Simulation summary

We ran r²SCAN+SOC on YRhIn2 (Cmcm) ((100) plane strained biaxially by +0.8%) and found that its DOS near E_F (about ±0.2 eV) is 0.535 states/eV per atom, its strain energy is 0.857 meV atom⁻¹ and its average in-plane stress (σ_xx + σ_yy)/2 (tensile > 0) is 0.713 GPa.

When Y2NiAg (Amm2) is calculated with AM05, the DOS near E_F (about ±0.2 eV) is 0.669 states/eV per atom and the average band velocity magnitude at E_F is 3.866 10⁵ m/s.

When NbCu2 (P6/mmm) (in the NbAu2 lattice) is calculated with HISS+SOC, the DOS near E_F (about ±0.2 eV) is 0.244 states/eV per atom and the average band velocity magnitude at E_F is 5.337 10⁵ m/s.

When CrNi5 (Cmmm) is calculated with DFT-LDA, the DOS near E_F (about ±0.2 eV) is 1.567 states/eV per atom, the spin polarisation in the vicinity of the Fermi level is 23.64 % and the highest spin moment of any atom is 1.170 μ_B.

When Mg2Zr2Zn (I4/mmm) is calculated with rMS-RPBEl, the DOS near E_F (about ±0.2 eV) is 0.709 states/eV per atom.

We ran HSE on La5Si (Cmmm) and found that its DOS near E_F (about ±0.2 eV) is 0.986 states/eV per atom.

We ran WC on Sc3FeO (Pm-3m) and found that its DOS near E_F (about ±0.2 eV) is 1.190 states/eV per atom, its spin polarisation in the vicinity of the Fermi level is 18.05 % and its highest spin moment of any atom is 2.371 μ_B.

When BaPt2As (I-42d) (-3% uniaxial deformation along [110]) is calculated with HISS (remark: doubtful), the DOS near E_F (about ±0.2 eV) is 0.182 states/eV per atom.

We ran HSE on V2ZnN (P63/mmc) and found that its DOS near E_F (about ±0.2 eV) is 0.482 states/eV per atom.

When In3Au4Zn (P4/mmm) is calculated with GGA-PBEsol, the DOS near E_F (about ±0.2 eV) is 0.393 states/eV per atom.

We ran HSE03 on ScAgZn2 (Fm-3m) and found that its DOS near E_F (about ±0.2 eV) is 0.339 states/eV per atom and its average band velocity magnitude at E_F is 6.702 10⁵ m/s.

We ran vdW-DF2 on Sc2AgAl (P4/mmm) (in the Sc2CuAl lattice) and found that its DOS near E_F (about ±0.2 eV) is 0.753 states/eV per atom and its average band velocity magnitude at E_F is 2.807 10⁵ m/s.

We ran MS2 on V4SnO2Se (P-6m2) and found that its DOS near E_F (about ±0.2 eV) is 0.430 states/eV per atom.

When La3As2Te (Immm) is calculated with HSE, the DOS near E_F (about ±0.2 eV) is 0.268 states/eV per atom, the Hill shear modulus is 40.03 GPa, the Hill Young's modulus E_H is 100.1 GPa, the VRH Poisson's ratio is 0.250, the longitudinal sound velocity v_l (polycrystalline) is 4.389 km s⁻¹ and the aggregate shear-wave velocity V_S is 2.534 km s⁻¹.

When Ta4GeC2P (P-6m2) is calculated with rev-vdW-DF2, the DOS near E_F (about ±0.2 eV) is 0.278 states/eV per atom.

We ran optB86b-vdW on Ag3Sc2Au2Zn (P-4m2) and found that its DOS near E_F (about ±0.2 eV) is 0.477 states/eV per atom.

We ran rev-vdW-DF2 on V2MoSi2 (P4/mbm) (remark: doubtful: the average over energy may be far from the value at the Fermi level itself, and can even change the other way) and found that its DOS near E_F (about ±0.2 eV) is 0.838 states/eV per atom.

When Hf4Nb3 (I4/mmm) is calculated with GGA-PBEsol, the DOS near E_F (about ±0.2 eV) is 1.667 states/eV per atom, the Hill shear modulus is 23.35 GPa, the Hill Young's modulus E_H is 66.01 GPa, the single-crystal elastic constant C11 is 152.6 GPa, the single-crystal elastic constant C12 is 108.1 GPa and the single-crystal elastic constant C13 is 122.5 GPa.

We ran LAK on La2Rh3Al (R-3m) and found that its DOS near E_F (about ±0.2 eV) is 0.362 states/eV per atom.

We ran AM05 on γ-MoC ((10-10) plane strained biaxially by +3%) and found that its DOS near E_F (about ±0.2 eV) is 0.231 states/eV per atom and its average band velocity magnitude at E_F is 5.115 10⁵ m/s.

We ran r²SCAN on Pt3Zn (P4/mmm) and found that its DOS near E_F (about ±0.2 eV) is 0.872 states/eV per atom, its average band velocity magnitude at E_F is 4.414 10⁵ m/s, its orientationally averaged unscreened plasma frequency is 6.950 eV, its intraband plasma frequency ω_p (E ∥ ab) is 7.707 eV, its unscreened plasma frequency along c is 5.112 eV and its orientationally averaged ρλ figure of merit is 7.333 10⁻¹⁶ Ω m².

We ran vdW-DF2 on Mo2SeTe3 (Pm) and found that its DOS near E_F (about ±0.2 eV) is 0.289 states/eV per atom.

We ran r²SCAN+SOC on AgCu (P4/nmm) and found that its DOS near E_F (about ±0.2 eV) is 0.270 states/eV per atom and its average band velocity magnitude at E_F is 11.24 10⁵ m/s.

When V2Ir3In (P4/mmm) is calculated with HSE, the DOS near E_F (about ±0.2 eV) is 0.780 states/eV per atom.